Compound & Space group & System & Method & Calculated band-gap energy [eV] \\
\hline
(001)-oriented titanium orthosilicate surface & P2₁/c, No. 14 & 9.5 Å film & HISS & 4.58 \\